Computed values

Task: estimate the r2SCAN meta-GGA result for a Si dangling bond (backed by two Si and one O) with Sb in place of the Si near the interface of HfO2 on Si(001) (in the silicon, 0.5 Å away from interface 1 with HfO$_{2}$, top (001) face) (remark: one site in one model; not checked against measurements).
Answer: passivation reaction energy (negative if exothermic) exchanging atoms with rhombohedral Sb and Si (Fermi level at mid-gap of Si) -0.20 eV